Simulation summary

Ni2FeBe [P4/mmm], (001) plane strained biaxially by +0.75% by PBE => density of states N(E) averaged over approximately EF ± 0.2 eV 0.539 states/eV per atom, spin polarisation in the vicinity of the Fermi level -23.00 %, maximum site-projected spin moment 2.626 Bohr magnetons, strain energy 0.950 meV per atom, avg. in-plane stress (+ = tension) 1.682 GPa